{"compound": "RuAl", "space_group": "Pm-3m", "system": "free-standing 0.57 nm diameter [111] nanowire, 10 atoms per repeat, as Al5Ru5", "method": "DFT (r2SCAN)", "remark": "not checked against measurements; magnetic here, unlike the bulk, perhaps spuriously", "excess energy over the bulk crystal (0 K) [eV/atom]": 1.624, "excess energy per nominal surface area (0 K) [J/m²]": 2.80}
{"compound": "iodine substituting for a single nickel atom 4.4 Å beneath the nickel-terminated (100) surface of delta-Ni2Si", "system": "cell edges b₀ < a₀ < c₀", "method": "BEEF-vdW on rescaled rev-vdW-DF2 geometries", "remark": "the same calculation in rev-vdW-DF2 missed its lab check on pure metals; the clean slab may be magnetic; metastable, as a structure with a displaced host atom lies over 1 eV lower", "substitution energy (I taken from gaseous HI minus ½ H2, Ni returned to ferromagnetic solid Ni) [eV]": 5.95}
{"compound": "Ru(0001), with a quarter layer of O in hcp hollows (2×2)", "system": "C atom (in C10H9Ru; bonded to 2 C and Ru, and to 3 Ru of the surface) of the adsorbed product of the step RuCp2 → C10H9Ru* + H* (RuCp2 dissociates at a C-H bond of a ring), coverage 0.99 per nm²", "method": "PBEsol ΔSCF on r²SCAN+rVV10 geometries", "remark": "not checked against measurements; the product may have lower forms", "core-level C 1s binding-energy shift (relative to C bonded to H, 2 C and Ru in gaseous RuCp2, after adding the adsorbate-free surface's work function) [eV]": -0.34}
{"compound": "gas-phase ion-pair formation e⁻ + RhCp(CO)(SMe2) → RhCp(CO)⁻ + Me2S⁺ + e⁻", "method": "B2GP-PLYP-D3(BJ)//ωB97X-D3(BJ)", "remark": "not checked against measurements", "thermochemical threshold energy at 0 K [eV]": 8.86}
{"compound": "Si-terminated bare CoSi2(111) surface (outermost trilayer Si-Co-Si)", "system": "C atom (in C2F3O; bonded to O and C, and to Co of the surface) of reacted CF3COOH (split into OH (on Co and Si) and C2F3O (on Co and Si)), adsorbed at an areal density of 0.91/nm²", "method": "RPBE ΔSCF on r²SCAN+rVV10 geometries", "remark": "not checked against measurements; other products may be lower", "core-level C 1s binding-energy shift (relative to C bonded to 2 O and C in gaseous CF3COOH, after adding the adsorbate-free surface's work function) [eV]": -5.99}
{"compound": "pristine (010) facet of Pnma NiSi (smallest lattice constant b)", "system": "surface Ni atom (bonded to H and 4 Si, and to Si of the adsorbate; 0.1 Å above the adsorbate-free surface's top heavy atom) beside reacted SiH4 (split into SiH3 (on Ni and Si) and H (on Si)), adsorbed at an areal density of 0.89/nm²", "method": "RPBE ΔSCF on r²SCAN+rVV10 geometries", "remark": "its lab check passed, but had no case like this; the thin slab distorts; the surface is metastable, as it has a lower form; other products may be lower", "core-level Ni 2p3/2 binding-energy shift (relative to the substrate's own line) [eV]": -0.49}
{"compound": "BH3(PH3)(g) dissociating to BH3(g) and PH3(g)", "method": "B2GP-PLYP-D3(BJ)//ωB97X-D3(BJ)", "remark": "not checked against measurements", "bond dissociation energy at 0 K [eV]": 0.90}
{"compound": "InCl3 adsorbed on fluorinated monoclinic HfO2(-111), with 18.3 F per nm²", "system": "coverage 0.76 per nm², intact", "method": "r²SCAN+rVV10", "remark": "partly dissociated, with a bond stretched by over 18%; the surface is metastable, as it has a lower form; a bond of the surface opens", "shortest bond from adsorbate Cl to surface Hf [Å]": 2.51, "shortest bond from adsorbate In to surface F [Å]": 2.15, "largest change in In-Cl bond length on adsorption [Å]": 0.427}
{"compound": "Ta atom occupying the B lattice site of a freestanding h-BN single layer", "method": "dielectric-dependent range-separated hybrid r²SCAN", "most stable charge with Fermi level in mid gap [e]": 0.00, "highest stable charge [e]": 1, "lowest stable charge [e]": -1}
{"compound": "monoclinic Hf0.5Zr0.5O2, space group P21/c, doped with barium (3.12% of cation sites) and containing 1.56% compensating oxygen vacancies", "system": "εxx = εyy = -2% referred to the polar phase's (001) plane, this phase's own lowest-energy orientation, one SQS realization, Zr16Hf15BaO63", "method": "r²SCAN+rVV10", "mean Born effective charge of Ba [e]": 2.90, "mean Born effective charge of Hf [e]": 5.19, "mean Born effective charge of Zr [e]": 5.25, "mean Born effective charge of O [e]": -2.61}
{"compound": "gas-phase reaction HfF2Cl2 → HfFCl2 + F", "method": "ωB97M-V//PBE0-D3(BJ)", "remark": "not checked against measurements", "bond dissociation enthalpy at 298 K [kJ/mol]": 660.5, "Gibbs energy of reaction at 298 K and 1 bar [kJ/mol]": 618, "Gibbs energy of reaction at 500 K and 1 bar [kJ/mol]": 590, "Gibbs energy of reaction at 700 K and 1 bar [kJ/mol]": 562}
{"compound": "α-AlF3 (11-20) surface", "system": "ligand transfer F* + Si(CH3)4 → CH3* + SiF(CH3)3, which hands CH3 to a top Al atom (originally bonded to 5 F), 1.39 nm² slab cell", "method": "HSE06-D3(BJ)//r²SCAN+rVV10", "remark": "r2SCAN+rVV10 missed its lab check on barriers", "activation barrier (from the adsorbed state) [eV]": 1.17, "transition-state energy (relative to the separated reactants) [eV]": 0.51, "reverse barrier (from the adsorbed products) [eV]": 1.13, "overall barrier (largest rise from any state to a later one, desorption included) [eV]": 1.17}
{"compound": "the aqueous cleavage of the Si-Cl bond of Si(SiH3)3-Cl (a cluster model of silicon after a halogen's etch) by water (helped by NH3)", "system": "3 further explicit waters, etchant at 1 mol/L, associative path", "method": "PBE0-D3(BJ)/SMD//B3LYP-D4", "remark": "this method missed its lab check; the change with temperature is unreliable; rough, as its top isn't a saddle", "log10 of the Eyring rate per bond in s⁻¹ (80 °C, 1 mol/L of etchant)": 6.6}
{"compound": "organosilicate glass (SiCOH) with CH2 as a quarter of its bridges (modelled as Si32C16O48H32)", "system": "reaction Si-O + HF → Si-F + H-O of one molecule with one Si-O bond, at one 1.62 Å bond picked for a low transition state, with the attacked Si bonded to 3 O and 1 C, and the leaving O to 2 Si at an angle of 127° to the bond, with the molecule beside it, before it reacts", "method": "r²SCAN+rVV10", "remark": "the glass is a bond-switching model", "distance from the attacked Si to the leaving O [Å]": 1.62, "distance from the attacked Si to the molecule's F [Å]": 3.30, "distance from the molecule's F to the transferred H [Å]": 0.95, "distance from the leaving O to the transferred H [Å]": 2.45}
{"compound": "TiN/Al0.67Sc0.33N/TiN stack in short circuit ((0001)-oriented wurtzite film, Ti-terminated (111) electrodes)", "system": "tFE = 8 cation layers, ordered alloy (minority-cation zigzag chains), B1-TiN strained to match the FE, single domain, abrupt electrode/FE interfaces", "method": "LDA on r²SCAN+rVV10 geometries", "remark": "not checked against measurements; the electrode is strained by up to 5.6%", "out-of-plane electric field in the film (negative if it opposes the polarization) [MV/cm]": 5.2}
{"compound": "4H-silicon carbide", "system": "H_i-Cl_C associate, most favourable atomic arrangement for each defect charge", "method": "DD-r²SCAN", "remark": "not checked against measurements", "relaxation volume (charge +1, Fermi level at the valence band top) [Å³]": 14.3, "relaxation volume (charge +1, Fermi level at the conduction band bottom) [Å³]": 14.8, "slope of the formation energy with tensile biaxial strain in the (001) plane (charge +1, Fermi level at the valence band top) [meV/%]": -411, "slope of the formation energy with tensile strain under uniaxial stress along [100] (charge +1, Fermi level at the valence band top, minimum over orientations) [meV/%]": -167, "slope of the formation energy with tensile strain under uniaxial stress along [100] (charge +1, Fermi level at the valence band top, maximum over orientations) [meV/%]": -157}
{"compound": "clean Mo(110)", "system": "ordered monolayer of the thiol C12H23F3S (R-SH → RS* + ½ H2, R = 12,12,12-trifluorododecyl), 4.77 molecules/nm², 1 per cell", "method": "r²SCAN+rVV10 on rev-vdW-DF2 geometries", "remark": "not checked against measurements", "reaction energy per molecule (from the uncoated surface and the gas, negative if favourable) [eV]": -3.67, "work function of the uncoated surface [eV]": 4.76}
{"compound": "wurtzite-structure GaN containing 4.17 at.% calcium and 4.17 at.% hafnium relative to total cations", "system": "stress-free, single Ga44Ca2Hf2N48 special quasirandom structure, lowest-barrier path found without constraints for polarization reversal in 48 formula units", "method": "DFT-LDA", "remark": "not checked against measurements", "switching barrier [meV per formula unit]": 108.2}
{"compound": "ordered Hf0.5Zr0.5O2", "space_group": "Pc", "system": "v_O-Al_Hf associate, polar orthorhombic phase, Hf and Zr in alternate (001) planes, charge -1, on the O site with 2 Hf at 2.13 to 2.25 Å and 2 Zr at 2.13 to 2.26 Å, atom: Hf with 6 O at 2.05 to 2.23 Å, 2.1 Å from the defect", "method": "DFT (r2SCAN)", "remark": "the vacancy's electrons may be shared out unevenly", "Bader charge of Hf (ground state) [e]": 2.15, "change in the Bader charge of Hf (from the perfect crystal) [e]": -0.51}
{"compound": "amorphous indium-zinc oxide (1:1 In:Zn)", "system": "O atom (bonded to 2 In and 1 Zn; 3.75 Å from the defect) at interstitial H (charge -1; as a hydroxyl; nearest metals Zn at 2.4 Å, Zn at 2.4 Å, Zn at 2.5 Å, In at 2.7 Å and In at 3.0 Å)", "method": "DFT (r2SCAN)", "remark": "such values missed their lab check; a learned potential made the glass; it may ionize in a larger cell; metals trap two of the electrons, and in HSE06 such forms are almost never as stable as charge +1", "quadrupole coupling C_Q of ¹⁷O [MHz]": 5.15, "field-gradient asymmetry η": 0.68}
{"compound": "S–Rh pair (neutral atoms, isolated)", "system": "lowest-energy electronic solution found, interaction potential in units of the bare nucleus–nucleus Coulomb energy", "method": "scalar-relativistic r²SCAN", "remark": "not checked against measurements", "screening function (0.6 Å apart)": 0.0435, "screening function (0.7 Å apart)": 0.0308, "screening function (0.8 Å apart)": 0.0216, "screening function (0.9 Å apart)": 0.0145, "screening function (1 Å apart)": 0.00956, "screening function (1.1 Å apart)": 0.00626}
{"compound": "solid Ga(C3H9OP)Cl3 (C3H9OP has SMILES CP(C)(C)=O)", "system": "molecular crystal, space group Cc, 2 formula units per primitive cell", "method": "r²SCAN+rVV10//rev-vdW-DF2", "remark": "the same calculation in rev-vdW-DF2 missed its lab check on differences between like compounds", "static sublimation energy (no vibrations) [kJ/mol]": 124.5, "sublimation enthalpy at 298 K [kJ/mol]": 120.5}
{"compound": "surface reaction AlH(CH3)2Br* + TaBr4* ⟶ Ta(CH3)Br4* + AlH(CH3)Br* on the Al-terminated Al3Ta(110) slab", "method": "rev-vdW-DF2", "remark": "this method missed its lab check; a lower path, on which other bonds change too, may exist; only an estimate, as no saddle converged", "activation barrier from the separately adsorbed reactants [eV]": 2.12}
{"compound": "the gas-phase dissociative electron attachment e⁻ + InCl(OEt) → InCl + OEt⁻", "method": "PBE0-D3(BJ)//ωB97X-D3(BJ)", "remark": "not checked against measurements", "thermochemical threshold energy at 0 K [eV]": -0.50}
{"compound": "elementary step AlH(CH3)2Cl* + CoCl* → AlH(CH3)Cl* + Co(CH3)Cl* on Al/Co-terminated CoAl(110)", "method": "harmonic transition-state theory on RPBE//rev-vdW-DF2", "remark": "only an estimate, as no saddle converged; further bonds break past the saddle", "log10 of the backward rate constant in s⁻¹ (300 °C, per site at unit coverages)": 5.3}
{"compound": "an isolated pair of neutral Nb and Sn atoms", "system": "lowest electronic state found, the interaction energy over the bare nuclei's repulsion", "method": "scalar-relativistic r²SCAN", "remark": "not checked against measurements", "screening function (2.4 Å apart)": -0.000134}
{"compound": "copper dialuminide (CuAl2)", "space_group": "I4/mcm", "system": "freestanding [110]-oriented nanowire, 0.95 nm in diameter,, periodic Al28Cu14 cell of 42 atoms, current parallel to the wire, at 300 K", "method": "DFT (r2SCAN)", "remark": "not checked against measurements", "ballistic conductance [G₀]": 3.94, "ballistic conductance per cross-sectional area [×10¹⁵ S/m²]": 0.429, "ratio to the bulk's ballistic conductance per area": 0.490, "ratio to the bulk's conductivity (at the same constant relaxation time)": 0.204}
{"compound": "aqueous [WO2(O2)(OH)]⁻ ion", "system": "roughly trigonal bipyramidal, singlet, ligand bound by 2 O; ligand, in any protonation state: peroxide", "method": "B3LYP-D4/C-PCM with no outer waters", "shortest bond length from W to the ligand's O [Å]": 1.942, "longest bond length from W to the ligand's O [Å]": 1.998, "bond length from W to oxo [Å]": 1.750, "bond length from W to hydroxide [Å]": 1.926}
{"compound": "amorphous multicomponent oxide with In, Ga and Zn cations in a mole ratio of 4:1:1", "system": "In atom (neighbours O at 2.08, 2.11, 2.12, 2.16 and 2.18 Å; nearest metal In at 3.09 Å; 2.73 Å from the defect) at interstitial H (charge 0; as H on metal; nearest metals Zn at 1.7 Å, In at 2.7 Å, In at 2.7 Å, In at 2.8 Å and In at 3.0 Å)", "method": "DFT (r2SCAN)", "remark": "a learned potential made the glass; this method's Ga and In couplings were 30 to 70% too small in two measured radicals; the isotropic part lacks core polarization; this form is never the stable one in HSE06", "isotropic ¹¹⁵In hyperfine coupling [MHz]": -39.7, "principal ¹¹⁵In hyperfine value (smallest in size) [MHz]": -38.5, "principal ¹¹⁵In hyperfine value (middle in size) [MHz]": -39.7, "principal ¹¹⁵In hyperfine value (largest in size) [MHz]": -40.9}
{"compound": "bare Mo(110) vs. a-SiO2 (4.1 OH/nm²)", "system": "initial uptake of tricarbonyl(trimethylenemethane)ruthenium after the inhibitor acetic acid (100 Pa; a full layer wherever it stays), P_prec = 10 Pa", "method": "transition-state theory on rev-vdW-DF2//r²SCAN+rVV10 (no better than guessing on published processes)", "remark": "this method missed its lab check on sticking probabilities; first steps on ideal surfaces, not a film's selectivity; one patch of a glass that a learned potential made; the limits are for a further step that takes 1 s or no time; the reference surface relaxed to a lower form; the slab has a lower form; this approach missed its lab check on selectivity; uptake on SiO2 may be too high", "lower limit of log10 of the uptake rate on Mo(110) over that on SiO2 (150 °C)": 13.0, "upper limit of log10 of the uptake rate on Mo(110) over that on SiO2 (150 °C)": 14.3}
{"compound": "diamond cubic Si", "space_group": "Fd-3m", "system": "interstitial Rh, net spin 1 μB at charge 0 and 0 μB at charge -1", "method": "DD-r²SCAN", "mass-weighted displacement ΔQ between the charge states (0/-1) [amu^½ Å]": 4.16, "largest displacement of an atom between the charge states (0/-1) [Å]": 0.39}
{"compound": "gas-phase dissociative electron attachment e⁻ + InMe(iBu) → InMe⁻ + iBu", "method": "ωB97M-V//ωB97X-D3(BJ)", "remark": "not checked against measurements", "thermochemical threshold energy at 0 K [eV]": 0.88}